First-principles data

[G0W0@ωB97X-D3(BJ)//ωB97X-D3(BJ)] gaseous CoCl2(tmeda), name: dichloro(tetramethylethylenediamine)cobalt (remark: not checked against measurements): binding energy of occupied level 7 counted down from the HOMO, degenerate levels counted once = 10.1 eV, binding energy of occupied level 8 counted down from the HOMO, degenerate levels counted once = 10.3 eV, binding energy of occupied level 9 counted down from the HOMO, degenerate levels counted once = 10.4 eV, binding energy of occupied level 10 counted down from the HOMO, degenerate levels counted once = 10.4 eV, binding energy of occupied level 11 counted down from the HOMO, degenerate levels counted once = 10.5 eV, binding energy of occupied level 12 counted down from the HOMO, degenerate levels counted once = 10.8 eV
[G0W0@ωB97X-D3(BJ)//ωB97X-D3(BJ)] gaseous RuI(CO), name: carbonyliodoruthenium (remark: not checked against measurements; a ground state's spin is unsure): binding energy of occupied level 7 counted down from the HOMO, degenerate levels counted once = 11.7 eV, binding energy of occupied level 8 counted down from the HOMO, degenerate levels counted once = 12.6 eV, binding energy of occupied level 9 counted down from the HOMO, degenerate levels counted once = 16.4 eV, binding energy of occupied level 10 counted down from the HOMO, degenerate levels counted once = 16.6 eV, binding energy of occupied level 11 counted down from the HOMO, degenerate levels counted once = 19.6 eV, binding energy of occupied level 12 counted down from the HOMO, degenerate levels counted once = 20.0 eV
[G0W0@ωB97X-D3(BJ)//ωB97X-D3(BJ)] gaseous SiH(NSi2H6), name: (disilylamido)hydridosilicon: binding energy of occupied level 7 counted down from the HOMO, degenerate levels counted once = 13.7 eV, binding energy of occupied level 8 counted down from the HOMO, degenerate levels counted once = 14.1 eV, binding energy of occupied level 9 counted down from the HOMO, degenerate levels counted once = 16.3 eV, binding energy of occupied level 10 counted down from the HOMO, degenerate levels counted once = 18.1 eV, binding energy of occupied level 11 counted down from the HOMO, degenerate levels counted once = 18.7 eV
[G0W0@ωB97X-D3(BJ)//ωB97X-D3(BJ)] gaseous Pd(allyl)H, name: (allyl)hydridopalladium (remark: not checked against measurements): binding energy of occupied level 7 counted down from the HOMO, degenerate levels counted once = 14.0 eV, binding energy of occupied level 8 counted down from the HOMO, degenerate levels counted once = 15.3 eV, binding energy of occupied level 9 counted down from the HOMO, degenerate levels counted once = 16.9 eV, binding energy of occupied level 10 counted down from the HOMO, degenerate levels counted once = 19.2 eV, binding energy of occupied level 11 counted down from the HOMO, degenerate levels counted once = 22.2 eV, binding energy of occupied level 12 counted down from the HOMO, degenerate levels counted once = 25.7 eV
[G0W0@ωB97X-D3(BJ)//ωB97X-D3(BJ)] gaseous Pd(acac), name: (acetylacetonato)palladium (remark: not checked against measurements): binding energy of occupied level 7 counted down from the HOMO, degenerate levels counted once = 9.8 eV, binding energy of occupied level 8 counted down from the HOMO, degenerate levels counted once = 9.8 eV, binding energy of occupied level 9 counted down from the HOMO, degenerate levels counted once = 10.1 eV, binding energy of occupied level 10 counted down from the HOMO, degenerate levels counted once = 10.9 eV, binding energy of occupied level 11 counted down from the HOMO, degenerate levels counted once = 11.3 eV, binding energy of occupied level 12 counted down from the HOMO, degenerate levels counted once = 11.4 eV
[G0W0@ωB97X-D3(BJ)//ωB97X-D3(BJ)] gaseous C2HCl3, name: trichloroethylene: binding energy of occupied level 7 counted down from the HOMO, degenerate levels counted once = 14.9 eV, binding energy of occupied level 8 counted down from the HOMO, degenerate levels counted once = 16.5 eV, binding energy of occupied level 9 counted down from the HOMO, degenerate levels counted once = 17.2 eV, binding energy of occupied level 10 counted down from the HOMO, degenerate levels counted once = 19.1 eV
[G0W0@ωB97X-D3(BJ)//ωB97X-D3(BJ)] gaseous PCl3, name: phosphorus trichloride: binding energy of occupied level 7 counted down from the HOMO, degenerate levels counted once = 19.7 eV
[G0W0@ωB97X-D3(BJ)//ωB97X-D3(BJ)] gaseous Zr(NMe2)4, name: tetrakis(dimethylamido)zirconium (TDMAZ) (remark: not checked against measurements): binding energy of occupied level 7 counted down from the HOMO, degenerate levels counted once = 14.7 eV, binding energy of occupied level 8 counted down from the HOMO, degenerate levels counted once = 15.1 eV, binding energy of occupied level 9 counted down from the HOMO, degenerate levels counted once = 15.3 eV, binding energy of occupied level 10 counted down from the HOMO, degenerate levels counted once = 15.7 eV, binding energy of occupied level 11 counted down from the HOMO, degenerate levels counted once = 19.5 eV, binding energy of occupied level 12 counted down from the HOMO, degenerate levels counted once = 22.5 eV